- (010)-oriented LiSeAsS surface (Cm), 5.3 Å film: optB88-vdW E$_{vac}$ − E$_{CBM}$ 4.03 eV
- BaCaZn (I4mm): DFT (PBEsol) DOS near E$_F$ (about ±0.2 eV) 0.967 states/eV per atom, average electron speed at the Fermi level 3.696 10⁵ m/s, Hill-averaged shear modulus G$_H$ 13.49 GPa, isotropic Young's modulus in the Voigt–Reuss–Hill (VRH) scheme 33.14 GPa, elastic modulus C$_{11}$ 40.11 GPa, elastic modulus C$_{12}$ 11.05 GPa
- La4Pt2Pd2AsP3 (Imm2): MACE-MPA-0 (machine-learned potential) average volume per atom 21.7 Å³/atom
- Fe4Co7Pt3 (P4mm), Ag substituting for Fe (site 1 of 4), 12.5% Ag: DFT (r2SCAN) cell length a 2.769 Å, c lattice constant 22.69 Å, average nearest-neighbor distance at the 8-coordinate dopant site 2.606 Å, relative change in mean atomic volume 1.845 %
- AgCu5 (Amm2), (010) surface, 5.3 Å film: r2SCAN+D3(BJ) theoretical bandgap energy 0.00 eV
- intermetallic Ir$_4$Pt$_5$ (I4/mmm): DFT (PBEsol) DOS near E$_F$ (about ±0.2 eV) 1.541 states/eV per atom
- intermetallic V$_5$Pd (C2/m), Ag on the Pd site, 1 in 4: DFT (r2SCAN) DOS near E$_F$ (about ±0.4 eV) 0.988 states/eV per atom
- (100)-oriented Cs$_2$SnBrI$_3$ surface (Immm), 8.6 Å film: rMS-RPBEl VBM depth below vacuum 4.40 eV
- Sn$_2$Ge$_3$Te$_5$ (Cm): hybrid DFT (HSE06) theoretical min. direct gap 0.507 eV
- CoV2S4 (C2/m): DFT (r2SCAN) E$_f$ -0.96 eV/atom
- intermetallic FePd$_2$Ni$_5$ (Pbam): hybrid DFT (HSE06) maximum site-projected spin moment 3.555 μ_B
- HP-bismuth oxide, Pd on the Bi site (5-fold site), 12.5% Pd: DFT (r2SCAN) c lattice constant 6.036 Å, average nearest-neighbor distance at the 5-coordinate dopant site 2.074 Å, relative change in mean atomic volume -2.185 %
- Hg4SeTe3 (Pmn21), neutral H interstitial, 32-atom cell: hybrid DFT (HSE06) theoretical occupied-unoccupied gap 0.000 eV
- FrLiPo (P4/nmm), (100) surface, 7.7 Å film: DFT (r2SCAN) E$_{surf}$ 0.25 J/m^2
- barium rhodium palladium antimonide (BaRhPdSb$_2$) (P4/nmm), (100)-oriented surface, 4.7 Å film: hybrid DFT (HSE06) (remark: doubtful: it includes the strain energy of another functional's geometry) E$_{surf}$ 0.63 J/m^2
- zirconium titanium nickel silicide (ZrTi$_2$NiSi$_4$) (Pm), W on the Ti site (4-fold site), 25% W: DFT (r2SCAN) cell length a 5.039 Å, length of lattice vector b 3.681 Å, c lattice constant 6.432 Å, average nearest-neighbor distance at the 4-coordinate dopant site 2.611 Å, relative change in mean atomic volume -0.430 %